According to r2SCAN, CaSmCuO3Cl in P4/nmm (remark: 4f levels left out; 4f moments left out) has a band-gap shift per unit pressure of 0.1 meV/GPa, a computed bandgap volume deformation potential α_V of 0.00 eV, a computed volume deformation potential of the minimum direct band gap of -0.22 eV, a d ln M/d ln V of 0.12 and a hydrostatic bulk modulus of 65.7 GPa.
At the r2SCAN level, MnNiZn6 in P4/mmm shows a stiffness coefficient c11 of 193 GPa, a stiffness coefficient c12 of 46.3 GPa, a stiffness coefficient c13 of 95.7 GPa, a stiffness coefficient c33 of 154 GPa, a stiffness coefficient c44 of 76.1 GPa and a stiffness coefficient c66 of 32.4 GPa.